First-principles data

Within DFT-r2SCAN, the Ti2 Zr1 (213̄1) surface in P6/mmm is found to have a surface energy per unit area of 2.01 J/m².